Simulation summary

Within RPBE//r2SCAN+rVV10, the removal of one surface atom as SiF4(g) on β-Si3N4(0001) (initially 6.0 F/nm² + 6.0 NH/nm²) after 4.0 (N → 3 F) exchanges per nm² (1.50 nm² supercell) (remark: not checked against measurements; a rebuilt layer, which a real surface needn't reach; an upper bound) is found to have a removal energy (at the easiest site found, with any ligands taken from the surface) of 0.39 eV.

Within HSE06 ΔSCF on r2SCAN+rVV10 geometries, a Hf atom (bonded to 4 O, and to O of the surface) of intact adsorbed Hf(OMe)4 on amorphous SiO2 with 4.1 OH per nm² (coverage 0.69 per nm²) (remark: not checked against measurements; one small patch, and a learned potential made the glass; the surface is metastable, as it has a lower form; less sure for a transition metal in a compound) is found to have a core-level Hf 4f7/2 binding-energy shift (relative to Hf bonded to 4 O in gaseous Hf(OMe)4) of 0.48 eV.

the Ni–Pb pair (neutral atoms, isolated) (lowest-energy electronic solution found, head-on encounter, energy as ECM) was studied in scalar-relativistic r2SCAN (remark: not checked against measurements), where its distance of closest approach (at 1000 eV) equals 0.667 Å and its distance of closest approach (at 3000 eV) equals 0.4907 Å.

Within transition-state theory on optB88-vdW//r2SCAN+rVV10, the reaction RuO4 → RuO3* + O* at a full inhibitor layer of butyl(dimethylamino)dimethylsilane (bound by SiMe2(nBu)(NMe2) → SiC8H20N* + ½ H2; 1.9 per nm²) on pristine Ru(0001) (A = 1.57 nm², P = 10 Pa) (remark: not checked against measurements; an unconfirmed saddle; the inhibitors move aside, over an unknown barrier; with estimated vibrations) is found to have a log10 of the net rate per site in s⁻¹, ignoring competing reactions (150 °C) of 4.3, a log10 of the net rate per site in s⁻¹, ignoring competing reactions (250 °C) of 4.3 and a log10 of the net rate per site in s⁻¹, ignoring competing reactions (350 °C) of 4.2.

Al on Ta's site in amorphous Ta2N (mean over sites) was studied in r2SCAN (remark: not checked against measurements; a learned potential made the glass), where its substitution energy (against bulk Al and bulk Ta) equals 0.54 eV.

rhombohedral Ni3C (structure optimized with r2SCAN) was studied in r2SCAN + Boltzmann transport with a constant relaxation time (remark: this method missed its lab check on Hall coefficients for a constant mean free path), where its ordinary weak-field Hall coefficient at 295 K (negative if electron-like) (field along a) equals -1.04 ×10⁻¹⁰ m³/C, its ordinary weak-field Hall coefficient at 295 K (negative if electron-like) (field along c) equals 1.72 ×10⁻¹⁰ m³/C and its ordinary weak-field Hall coefficient at 295 K (negative if electron-like) (averaged over directions) equals -0.120 ×10⁻¹⁰ m³/C.

the gas-phase insertion reaction of SiH2 with Nb(CH3)3Cl2 giving Nb(SiH2CH3)(CH3)2Cl2 was studied in ωB97X-D3(BJ), where its reaction entropy at 298 K and 1 bar equals -167.4 J/(mol K) and its zero-point contribution to the reaction enthalpy equals 22.9 kJ/mol.

Within harmonic transition-state theory on RPBE//rev-vdW-DF2, the reaction C2* → 2 C* on Si-terminated C49-TiSi2(021) (axes a < c < b) is found to have a log10 of the forward rate constant in s⁻¹ (200 °C) of 2.9, a log10 of the forward rate constant in s⁻¹ (300 °C) of 4.7, a log10 of the forward rate constant in s⁻¹ (400 °C) of 6.0 and a log10 of the backward rate constant in s⁻¹ (300 °C, per site at unit coverages) of -1.6.

The recoil ejection of SiH from the surface of Si(100)-2×1 fully covered by H-Si-Si-H dimers (recoil group: whole SiH, direction: outward normal, Si-Si bonds to surface: 3, depth of group's Si below highest atom: 1.39 Å, cell: 1.18 nm², temperature: 0 K) was studied in r2SCAN (remark: this method missed its lab check on differences between elements' cohesive energies), where its frozen-atom removal energy (to take neutral SiH far away with every atom frozen) equals 7.10 eV.

Within ωB97M-V//ωB97X-D3(BJ), the gas-phase ion-pair formation e⁻ + BH(OEt) → B(OEt)⁺ + H⁻ + e⁻ (remark: not checked against measurements) is found to have a thermochemical threshold energy at 0 K of 10.31 eV.

The reaction Al-O + NH3 → Al-NH2 + H-O of one molecule with one Al-O bond in Al2O3 in non-crystalline form (at one 1.91 Å bond picked as typical, with the attacked Al bonded to 5 O, and the leaving O to 4 Al at angles of 91°, 92° and 156° to the bond, with the molecule beside it, before it reacts) was studied in r2SCAN+rVV10 (remark: a learned potential made the glass; other bonds change too; the starting state may be no true minimum), where its distance from the attacked Al to the leaving O equals 1.89 Å, its distance from the attacked Al to the molecule's N equals 3.07 Å, its distance from the molecule's N to the transferred H equals 1.02 Å and its distance from the leaving O to the transferred H equals 4.90 Å.

Within detailed balance with unit sticking on r2SCAN+rVV10//rev-vdW-DF2, adsorbed CH3Cl on Al/Ni-terminated NiAl(110) (remark: the same calculation in rev-vdW-DF2 missed its lab check on binding energies) is found to have a log10 of the desorption rate constant in s⁻¹ (200 °C) of 11.2, a log10 of the desorption rate constant in s⁻¹ (300 °C) of 11.7 and a log10 of the desorption rate constant in s⁻¹ (400 °C) of 12.0.

the seventh transition state in the aqueous cleavage of the Si-N bond of Si(CH3)(NH2)2-NHSiH3 (a cluster model of SiCN) by HF (3 further explicit waters, etchant at 1 mol/L, associative path; at this point: Si-N breaks) was studied in B3LYP-D4/C-PCM, where its Si-N distance (bond to the leaving group) equals 2.385 Å and its magnitude of the imaginary frequency equals 74 cm-1.

An O atom (bonded to 2 In, 1 Ga and 1 Zn at 1.87 to 2.37 Å) in amorphous In-Ga-Zn-O (In:Ga:Zn = 2:1:2) (pristine, quenched model 4) was studied in HSE06 on r2SCAN geometries (remark: such values missed their lab check; a learned potential made the glass), where its quadrupole coupling C_Q of ¹⁷O equals -2.65 MHz.

Within r2SCAN+rVV10, a free-standing (001) slab of monoclinic (P21/c) HfO2 with 2 cation layers (26 Å² surface cell, 2 H2O added to each of the top and bottom faces) (remark: not checked against measurements) is found to have a mean bond length of O bound to 2 cations (at the surface) of 2.04 Å, a mean Bader charge of O bound to 2 cations (at the surface) of -1.28 e, a mean bond length of O bound to 3 cations (at the surface) of 2.10 Å, a mean Bader charge of O bound to 3 cations (at the surface) of -1.30 e, a mean bond length of O bound to 4 cations (at the surface) of 2.18 Å and a mean Bader charge of O bound to 4 cations (at the surface) of -1.33 e.

Within ωB97X-D3(BJ), gaseous InMe3(OH2)⁺ (doublet, cation of: aquatrimethylindium) is found to have a highest Hirshfeld spin population on one methyl ligand of 0.79 and a Hirshfeld spin population on the aqua ligand of 0.0.

Within optB88-vdW//r2SCAN+rVV10, an inhibitor layer of (dimethylamino)trimethylsilane (bound by SiMe3(NMe2) → SiC5H14N* + ½ H2) on pristine Cu(110) (surface cell area 1.08 nm²) (remark: r2SCAN+rVV10 missed its lab check on layers' densities and losses) is found to have a saturation coverage (until sites run out or further molecules gain over 0.5 eV less than the first) of 1.9 molecules per nm².

Within PBEsol, Ruddlesden-Popper Sr3Hf2O7 (stress-free, space group Cmc21, the ideal Ruddlesden-Popper cell's axes a ≤ b) (remark: not checked against measurements) is found to have a mean bond angle at the anions that join octahedra of 158.2 degrees.

cleavage of the ReOF–O bond in gas-phase ReO2F was studied in ωB97M-V//ωB97X-D3(BJ) (remark: not checked against measurements), where its bond dissociation energy at 0 K equals 6.72 eV.

gaseous MoO3 (at 10 Pa with 100 Pa N2 as the bath gas) was studied in unimolecular rate theory on ωB97M-V//PBE0-D3(BJ) (remark: this method missed its lab check on main-group rates), where its log10 of an upper bound on the total one-step unimolecular decomposition rate in s⁻¹ (100 °C) equals -63.5, its log10 of an upper bound on the total one-step unimolecular decomposition rate in s⁻¹ (200 °C) equals -47.3, its log10 of an upper bound on the total one-step unimolecular decomposition rate in s⁻¹ (300 °C) equals -36.9 and its log10 of an upper bound on the total one-step unimolecular decomposition rate in s⁻¹ (400 °C) equals -29.5.

the H-elimination step cyclo[C(CH2CH3)CH2CH2CHCHCH]* → cyclo[C(CH2CH3)CH2CHCHCHCH]* + H* on an Mo(321) slab was studied in r2SCAN+rVV10//rev-vdW-DF2 (remark: the same calculation in rev-vdW-DF2 missed its lab check), where its activation barrier from the adsorbed reactant equals 0.47 eV and its energy of the transition state relative to the gas-phase reactant equals -2.93 eV.

the reaction TiF4* → TiF3* + F* on Al-terminated Al3Ti(110) was studied in harmonic transition-state theory on RPBE//rev-vdW-DF2, where its log10 of the forward rate constant in s⁻¹ (200 °C) equals 3.6, its log10 of the forward rate constant in s⁻¹ (300 °C) equals 5.4, its log10 of the forward rate constant in s⁻¹ (400 °C) equals 6.6, its log10 of the backward rate constant in s⁻¹ (300 °C, per site at unit coverages) equals 11.3 and its log10 of the reaction probability per collision from the gas (300 °C) equals -1.9.

Within r2SCAN+rVV10//rev-vdW-DF2, SiH adsorbed on W(110) (supercell area of 1.14 nm²) is found to have a mean formation energy per adsorbate (0.9 per nm², against SiH4(g) and H2(g)) of -1.90 eV, a mean formation energy per adsorbate (2.6 per nm², against SiH4(g) and H2(g)) of -1.92 eV, a mean formation energy per adsorbate (5.3 per nm², against SiH4(g) and H2(g)) of -1.93 eV, a mean formation energy per adsorbate (7.9 per nm², against SiH4(g) and H2(g)) of -1.90 eV, a mean formation energy per adsorbate (10.5 per nm², against SiH4(g) and H2(g)) of -1.70 eV and a mean formation energy per adsorbate (12.3 per nm², against SiH4(g) and H2(g)) of -1.45 eV.

An O atom (bonded to 2 In and 2 Zn; 3.29 Å from the defect) at interstitial H (charge +1; as a hydroxyl; nearest metals Zn at 2.3 Å, Zn at 2.6 Å, Zn at 2.6 Å, Zn at 2.7 Å and Ga at 2.8 Å) in am-InGaZnO4 was studied in r2SCAN (remark: not checked against measurements; a learned potential made the glass; without the cell's charged background, about 0.2 eV higher per unit of positive charge; with the core hole its sign may differ), where its initial-state O 1s binding-energy shift (relative to its element's mean in the defect-free film) equals -0.54 eV and its initial-state O 1s binding-energy shift (relative to the same atom without the defect) equals -0.16 eV.

wurtzite AlN with Mg on 8.33% of the cation sites and Sn on 8.33% of the cation sites (stress-free, one quasi-random Al40Mg4Sn4N48 cell) was studied in HSE06, where its static permittivity perpendicular to c (at fixed strain) equals 8.13 and its static permittivity along c (at fixed strain) equals 9.84.

Within PBEsol, wurtzite AlN with In on 16.7% of the cation sites ((0001) film at -1% biaxial strain, one quasi-random Al40In8N48 cell) (remark: the same calculation in r2SCAN+rVV10 missed its lab check) is found to have an electromechanical coupling kt² of 4.4 %.

gaseous Co(MeCp)(chd) (chd: 1,3-cyclohexadiene) was studied in PBE0-D3(BJ), where its dipole moment equals 0.63 D, its HOMO energy equals -5.61 eV, its theoretical HOMO-LUMO gap equals 5.34 eV, its zero-point energy equals 625.0 kJ/mol, its standard entropy at 298 K equals 444 J/(mol K) and its harmonic wavenumber of the strongest infrared band equals 3023 cm-1.

a Si dangling bond (backed by three O) near the interface of SiO2 on Si(001) (model 3) (3.6 Å into the amorphous SiO2 from interface 2, total charge 0, reaction: Si-H + H′2 → Si-H′ + HH′) was studied in HISS (remark: one path at one site in one model; the same calculation in HSE06 missed its lab check), where its energy of the initial state relative to the neutral passivated site alone and H2 in the gas equals 0.33 eV, its energy of the transition state relative to the neutral passivated site alone and H2 in the gas equals 2.85 eV and its energy of the final state relative to the neutral passivated site alone and H2 in the gas equals 0.00 eV.

the gas-phase silylation HfI4 + SiH4 → Hf(SiH3)I3 + HI was studied in ωB97X-D3(BJ), where its reaction entropy at 298 K and 1 bar equals 30.2 J/(mol K) and its zero-point contribution to the reaction enthalpy equals -6.5 kJ/mol.

The reaction [C2H3O2]* + Ru(C6H6)(chd) → [C2H3O2]Ru(C6H6)* + chd (Ru(C6H6)(chd) = (benzene)(1,3-cyclohexadiene)ruthenium) at a full inhibitor layer of acetic acid (bound by AcOH → C2H3O2* + ½ H2; 5.6 per nm²), less one molecule per cell, on bare TiN(100) slab (surface cell area 1.78 nm²) was studied in rev-vdW-DF2//r2SCAN+rVV10 (remark: not checked against measurements; from a constrained structure, not a true saddle; its electronic state is in doubt), where its transition-state energy (relative to the separated reactants) equals 3.33 eV and its activation barrier (from the adsorbed state) equals 4.22 eV.

An F atom (bonded to Ta of the surface; one of 3 alike) of reacted ClF3 (split into Cl (on Ta) and 3 × F (on Ta)) on bare, distorted (100) surface of cubic TaN (coverage 0.65 × 10¹⁴ cm⁻²) was studied in r2SCAN+rVV10 (remark: the thin slab distorts; the surface is metastable, as it has a lower form; other products may be lower), where its bond length F-Ta (to the surface) equals 1.90 Å and its height above the adsorbate-free surface's top heavy atom equals 1.4 Å.

nitrogen at the commensurate interface between Cu(111) and the Ta-terminated (0001) surface of trigonal Ta2N (Γ = 1/0.72 atoms/nm², 13:9 interface supercell, twisted by 13.9°, Ta2N lattice strained -1.2% and -1.2%) was studied in PBEsol (remark: the same calculation in r2SCAN missed its lab check; an idealized interface, with no sites tried inside the Ta2N; the conductor would break within itself first), where its Rice-Wang change in the work of separation per solute atom (negative if embrittling) (solute on the Cu fracture surface) equals 1.84 eV.